First-principles data

Calculations on a two-dimensional structure of GeBiTe3 in P-31m (1 layer) with rVV10 yield a calculated band gap Eg of 0.90 eV.
Calculations on Bi substituting for Se in Ni3Se4O10Cl2 in C2/m (1 in 8) with r²SCAN (remark: not the ground state) yield a total magnetic moment per cell of 11 μ_B and a largest single-site spin moment (m_max) of 1.652 μ_B.
With PBEsol+DMFT, we obtain for a neutral Fe-on-Sn antisite in ZrRuFeSn in F-43m (32-atom cell) a highest long-lived on-site d-electron moment in the paramagnetic (PM) phase of 2.864 μ_B and a largest instantaneous d-shell moment m_inst of 3.024 μ_B.
Calculations on a neutral F interstitial in CsZnInCl6 in P312 (27-atom cell, from the pure elements) with r²SCAN (remark: doubtful: it includes the strain energy of another functional's geometry) yield a defect formation enthalpy ΔHf of -1.15 eV.
Calculations on V_Te× (site 6 of 8) in a sheet of Zr2TiPdTe8 (36-atom cell) with GGA-PBEsol yield a calculated E_LUMO − E_HOMO of 0.000 eV.
With MACE-MPA-0 (machine-learned potential), we obtain for PdCu2Ag6 in Immm a speed of sound (shear waves, polycrystal) of 1.772 km s⁻¹ and a ΘD (elastic) of 233.6 K.
Calculations on a film with its surfaces parallel to the (010) planes of Mg2ZnSi (about 8 Å thick (on the ordered crystal's own axes), with Ca for the outermost Mg) with HSE yield a DOS within ~0.2 eV of EF of 0.391 states/eV per atom.
Calculations on V_N× in C3N in Cmmm (32-atom cell) with r2SCAN+D4 yield a total magnetic moment per cell of 3 μ_B.